Relaxed structures from a DFT study of Ta on Zn's site in MgZnO2 (Pmc21)

They can include metastable forms and reference structures, such as a clean host or a free molecule. Learned potentials proposed many of the starting structures, and made any amorphous part.

A periodic cell (Mg16O32TaZn15, charge +2, net moment 1 μB), relaxed in HSE06 with forces of up to 0.26 eV/Å left:
64
Lattice="-6.5291 5.614 5.1527 -6.5291 5.614 -5.1527 -6.5291 -5.614 5.1527" pbc="T T T"
Mg -6.552 4.541 -2.616
Mg -9.79 4.661 -2.557
O -8.177 3.746 -1.977
O -4.898 3.776 -1.971
O -9.8 6.524 -1.954
Mg -9.755 0.915 0.031
Mg -6.522 0.966 -0.009
Mg -3.275 0.966 -0.007
Zn -8.162 3.743 -0.005
Zn -4.899 3.739 0.021
Zn -11.428 3.863 0.018
Mg -13.051 6.582 0.013
Mg -9.804 6.582 0.014
Zn -11.428 9.339 -0.02
O -8.162 1.864 0.591
O -4.899 1.863 0.595
O -13.072 4.699 0.611
O -9.783 4.698 0.61
O -6.535 4.686 0.619
O -11.428 7.48 0.605
O -13.058 10.286 0.598
O -11.429 1.814 0.859
Mg -9.774 -1.073 2.535
Zn -14.852 1.934 2.525
Zn -8.004 1.934 2.524
Mg -6.537 -0.954 2.596
Zn -4.898 1.854 2.572
Mg -16.341 4.662 2.599
Mg -13.129 4.749 2.555
Mg -9.726 4.749 2.555
Mg -6.514 4.662 2.6
Zn -14.72 7.487 2.586
Zn -11.428 7.496 2.583
Ta -11.427 1.87 2.82
O -11.428 3.736 3.01
O -13.047 0.912 3.058
O -9.808 0.912 3.06
O -8.15 -1.868 3.175
O -4.898 -1.854 3.219
O -6.526 0.91 3.197
O -14.678 3.75 3.167
O -4.898 3.726 3.161
O -8.178 3.75 3.167
O -16.337 6.532 3.225
O -13.065 6.571 3.182
O -9.79 6.571 3.183
O -11.427 1.861 4.888
Zn -8.163 -1.871 5.147
Mg -6.572 -4.7 5.183
Mg -13.121 0.905 5.202
Mg -9.734 0.904 5.203
Zn -14.686 3.741 5.154
Zn -8.168 3.741 5.154
Zn -11.428 3.782 5.376
O -8.164 -3.749 5.744
O -14.69 1.865 5.739
O -8.165 1.865 5.739
O -16.326 4.672 5.749
O -9.79 -0.93 5.77
O -13.062 4.703 5.758
O -9.793 4.702 5.757
Zn -14.665 1.873 7.738
Zn -11.428 1.879 7.837
O -13.048 0.918 8.377

A periodic cell (Mg16O32TaZn15, charge +1), relaxed in HSE06 with forces of up to 0.37 eV/Å left:
64
Lattice="-6.5291 5.614 5.1527 -6.5291 5.614 -5.1527 -6.5291 -5.614 5.1527" pbc="T T T"
Mg -6.561 4.553 -2.637
Mg -9.807 4.657 -2.533
O -8.173 3.755 -1.975
O -4.898 3.8 -1.984
O -9.795 6.538 -1.954
Mg -9.759 0.915 0.017
Mg -6.506 0.952 -0.002
Mg -3.291 0.952 -0.001
Zn -8.163 3.75 -0.002
Zn -4.898 3.756 0.014
Mg -13.051 6.578 0.017
Mg -9.804 6.578 0.017
Zn -11.428 9.338 -0.031
Zn -11.428 3.864 0.131
O -8.15 1.868 0.568
O -4.899 1.883 0.595
O -6.533 4.7 0.613
O -11.427 7.478 0.607
O -13.064 10.272 0.578
O -13.109 4.72 0.658
O -9.747 4.72 0.658
O -11.428 1.784 0.784
Mg -9.765 -1.061 2.515
Zn -14.846 1.939 2.509
Zn -8.01 1.939 2.509
Mg -6.519 -0.957 2.62
Zn -4.898 1.854 2.575
Mg -16.343 4.678 2.601
Mg -6.512 4.677 2.601
Mg -13.126 4.75 2.601
Mg -9.729 4.75 2.6
Zn -14.752 7.488 2.588
Zn -11.428 7.509 2.585
Ta -11.427 1.846 2.763
O -13.091 0.922 2.949
O -9.764 0.922 2.949
O -11.428 3.706 2.875
O -8.154 -1.859 3.177
O -6.531 0.924 3.199
O -4.898 3.73 3.15
O -14.687 3.755 3.173
O -8.169 3.755 3.173
O -16.341 6.529 3.234
O -13.065 6.588 3.186
O -9.79 6.587 3.186
O -4.898 -1.738 3.39
O -11.426 1.718 4.689
Mg -6.568 -4.699 5.17
Zn -8.163 -1.865 5.151
Mg -13.109 0.925 5.203
Mg -9.743 0.924 5.199
Zn -14.649 3.745 5.167
Zn -8.206 3.745 5.167
O -8.177 -3.746 5.721
O -14.696 1.861 5.736
O -8.159 1.861 5.735
O -16.32 4.658 5.73
O -9.792 -0.914 5.766
Zn -11.428 3.498 5.799
O -13.035 4.702 5.759
O -9.82 4.701 5.759
Zn -14.633 1.874 7.741
Zn -11.428 1.967 7.716
O -13.044 0.914 8.387

A periodic cell (Mg16O32TaZn15, charge +3), relaxed in DD-RSH-CAM with forces of up to 0.27 eV/Å left:
64
Lattice="-6.5291 5.614 5.1527 -6.5291 5.614 -5.1527 -6.5291 -5.614 5.1527" pbc="T T T"
Mg -6.548 4.533 -2.605
Mg -9.782 4.676 -2.556
O -8.179 3.751 -1.97
O -4.896 3.778 -1.96
O -9.8 6.524 -1.936
Mg -6.516 0.962 0.009
Mg -3.276 0.962 0.009
Zn -8.15 3.742 0.006
Zn -4.896 3.732 0.037
Zn -11.425 3.917 0.019
Mg -13.055 6.59 0.027
Mg -9.795 6.59 0.028
Zn -11.425 9.332 -0.003
Mg -13.122 0.892 0.066
Mg -9.729 0.894 0.068
O -8.155 1.86 0.605
O -4.896 1.854 0.611
O -13.071 4.702 0.611
O -9.779 4.702 0.611
O -6.528 4.697 0.634
O -11.425 7.469 0.621
O -13.064 10.278 0.616
O -11.426 1.804 0.908
Mg -9.772 -1.083 2.546
Zn -14.859 1.938 2.538
Zn -7.991 1.939 2.538
Mg -13.138 4.756 2.548
Mg -9.712 4.755 2.548
Mg -6.539 -0.938 2.596
Zn -4.896 1.868 2.592
Mg -16.338 4.665 2.608
Mg -6.511 4.664 2.608
Zn -14.699 7.491 2.603
Zn -11.424 7.491 2.601
Ta -11.42 1.859 2.845
O -11.426 3.727 3.011
O -13.03 0.918 3.079
O -9.815 0.915 3.081
O -8.141 -1.864 3.183
O -4.896 -1.867 3.195
O -6.52 0.91 3.216
O -4.895 3.748 3.175
O -14.674 3.758 3.173
O -8.175 3.759 3.173
O -16.343 6.54 3.245
O -13.065 6.558 3.202
O -9.785 6.557 3.202
O -11.426 1.868 4.954
Zn -8.171 -1.872 5.158
Mg -13.129 0.891 5.18
Mg -9.722 0.892 5.18
Zn -14.681 3.732 5.165
Zn -8.17 3.731 5.165
Zn -11.425 3.831 5.261
O -8.166 -3.754 5.758
O -9.792 -0.916 5.787
O -14.67 1.854 5.759
O -8.18 1.854 5.76
O -16.316 4.664 5.767
O -13.049 4.69 5.768
O -9.801 4.69 5.768
Zn -14.681 1.876 7.756
Zn -11.425 1.872 8.106
O -13.036 0.926 8.397

A periodic cell (Mg16O32TaZn15, charge +2, net moment 1 μB), relaxed in DD-RSH-CAM with forces of up to 0.29 eV/Å left:
64
Lattice="-6.5291 5.614 5.1527 -6.5291 5.614 -5.1527 -6.5291 -5.614 5.1527" pbc="T T T"
Mg -6.551 4.547 -2.62
Mg -9.793 4.666 -2.551
O -8.174 3.753 -1.98
O -4.898 3.783 -1.974
O -9.8 6.527 -1.95
Mg -13.105 0.906 0.042
Mg -9.751 0.906 0.042
Mg -6.519 0.959 -0.008
Mg -3.278 0.958 -0.007
Zn -8.159 3.743 -0.004
Zn -4.898 3.735 0.025
Zn -11.428 3.868 0.032
Mg -13.055 6.579 0.013
Mg -9.8 6.579 0.014
Zn -11.428 9.338 -0.019
O -8.156 1.86 0.59
O -4.899 1.856 0.596
O -13.079 4.704 0.616
O -9.776 4.704 0.615
O -6.532 4.694 0.616
O -11.427 7.471 0.603
O -13.062 10.28 0.602
O -11.428 1.816 0.852
Mg -9.775 -1.067 2.533
Zn -14.85 1.934 2.526
Zn -8.006 1.934 2.526
Mg -6.533 -0.948 2.602
Zn -4.898 1.859 2.58
Mg -16.342 4.675 2.599
Mg -6.513 4.675 2.599
Mg -13.132 4.754 2.551
Mg -9.723 4.755 2.551
Zn -14.727 7.486 2.594
Zn -11.428 7.496 2.584
Ta -11.428 1.859 2.801
O -13.045 0.92 3.029
O -9.81 0.921 3.029
O -11.427 3.725 2.971
O -8.152 -1.86 3.173
O -4.898 -1.828 3.245
O -6.525 0.914 3.202
O -4.899 3.74 3.158
O -14.678 3.757 3.165
O -8.178 3.758 3.165
O -13.065 6.566 3.185
O -9.791 6.567 3.186
O -16.325 6.525 3.254
O -11.427 1.849 4.822
Zn -8.166 -1.872 5.148
Mg -13.112 0.906 5.188
Mg -9.743 0.905 5.188
Zn -14.684 3.736 5.158
Zn -8.171 3.737 5.158
Zn -11.428 3.75 5.392
O -8.17 -3.754 5.743
O -14.682 1.854 5.738
O -8.173 1.854 5.738
O -9.793 -0.921 5.769
O -16.323 4.666 5.754
O -13.057 4.699 5.762
O -9.799 4.698 5.762
Zn -14.657 1.873 7.746
Zn -11.428 1.886 7.861
O -13.059 0.911 8.406

A periodic cell (Mg16O32TaZn15, charge +1), relaxed in DD-RSH-CAM with forces of up to 0.31 eV/Å left:
64
Lattice="-6.5291 5.614 5.1527 -6.5291 5.614 -5.1527 -6.5291 -5.614 5.1527" pbc="T T T"
Mg -6.557 4.554 -2.64
Mg -9.798 4.672 -2.519
O -8.164 3.762 -1.977
O -4.898 3.798 -1.988
O -9.792 6.548 -1.95
Mg -9.747 0.904 0.035
Mg -6.501 0.939 -0.005
Mg -3.296 0.939 -0.005
Zn -8.155 3.748 -0.001
Zn -4.898 3.752 0.016
Mg -13.056 6.583 0.014
Mg -9.799 6.583 0.013
Zn -11.427 9.336 -0.03
Zn -11.428 3.87 0.118
O -8.138 1.864 0.57
O -4.898 1.875 0.591
O -13.111 4.726 0.64
O -9.745 4.726 0.641
O -6.529 4.708 0.615
O -11.427 7.47 0.604
O -13.068 10.264 0.584
O -11.427 1.781 0.781
Mg -9.769 -1.06 2.512
Zn -14.835 1.936 2.512
Zn -8.02 1.936 2.511
Mg -6.528 -0.942 2.634
Zn -4.899 1.856 2.575
Mg -16.345 4.685 2.602
Mg -6.51 4.685 2.603
Mg -13.134 4.75 2.572
Mg -9.722 4.75 2.572
Zn -14.749 7.489 2.595
Zn -11.428 7.501 2.586
Ta -11.428 1.859 2.743
O -11.428 3.706 2.82
O -13.075 0.921 2.938
O -9.779 0.921 2.938
O -4.898 3.736 3.148
O -8.162 -1.852 3.176
O -6.534 0.934 3.203
O -14.685 3.76 3.166
O -8.17 3.76 3.166
O -13.063 6.571 3.186
O -9.792 6.571 3.186
O -16.32 6.516 3.264
O -4.898 -1.727 3.371
O -11.427 1.738 4.663
Mg -6.58 -4.71 5.189
Zn -8.171 -1.867 5.152
Mg -13.093 0.932 5.217
Mg -9.761 0.931 5.214
Zn -14.647 3.741 5.165
Zn -8.207 3.741 5.165
O -8.188 -3.75 5.723
O -14.688 1.854 5.734
O -8.167 1.853 5.734
O -16.316 4.651 5.736
O -9.797 -0.906 5.767
Zn -11.428 3.515 5.788
O -13.042 4.703 5.782
O -9.813 4.702 5.782
Zn -14.636 1.875 7.748
Zn -11.428 1.946 7.776
O -13.065 0.902 8.418

A periodic cell (Mg16O32TaZn15, charge +3), relaxed in r2SCAN with forces of up to 0.33 eV/Å left:
64
Lattice="-6.5291 5.614 5.1527 -6.5291 5.614 -5.1527 -6.5291 -5.614 5.1527" pbc="T T T"
Mg -6.549 4.528 -2.603
Mg -9.78 4.667 -2.558
O -8.182 3.742 -1.966
O -4.896 3.776 -1.953
O -9.801 6.518 -1.936
Mg -6.518 0.972 0.01
Mg -3.274 0.972 0.01
Zn -8.152 3.741 0.006
Zn -4.896 3.733 0.039
Zn -11.425 3.904 0.008
Mg -13.052 6.599 0.029
Mg -9.799 6.599 0.029
Zn -11.426 9.338 0
Mg -13.108 0.913 0.054
Mg -9.743 0.913 0.055
O -8.161 1.863 0.608
O -4.896 1.858 0.616
O -13.068 4.702 0.606
O -9.783 4.702 0.606
O -6.53 4.693 0.636
O -11.425 7.479 0.627
O -13.06 10.291 0.611
O -11.426 1.817 0.895
Mg -9.771 -1.087 2.549
Zn -14.858 1.935 2.541
Zn -7.992 1.935 2.541
Mg -6.541 -0.946 2.594
Zn -4.896 1.864 2.592
Mg -16.334 4.645 2.609
Mg -6.515 4.645 2.609
Mg -13.128 4.746 2.551
Mg -9.722 4.744 2.551
Zn -14.692 7.488 2.598
Zn -11.424 7.494 2.602
Ta -11.421 1.858 2.848
O -11.426 3.738 3.029
O -13.039 0.907 3.09
O -9.808 0.904 3.091
O -8.138 -1.872 3.186
O -4.896 -1.873 3.18
O -6.52 0.904 3.217
O -4.895 3.739 3.181
O -14.667 3.752 3.177
O -8.181 3.752 3.178
O -16.339 6.532 3.223
O -13.062 6.557 3.201
O -9.787 6.556 3.201
O -11.426 1.872 4.982
Zn -8.17 -1.872 5.158
Mg -13.132 0.898 5.188
Mg -9.719 0.899 5.188
Zn -14.687 3.739 5.164
Zn -8.163 3.739 5.164
Zn -11.425 3.834 5.278
O -8.161 -3.75 5.76
O -9.791 -0.92 5.788
O -14.676 1.865 5.761
O -8.174 1.865 5.762
O -16.319 4.677 5.763
O -13.055 4.696 5.765
O -9.796 4.696 5.765
Zn -14.687 1.874 7.75
Zn -11.425 1.866 8.068
O -13.039 0.919 8.375
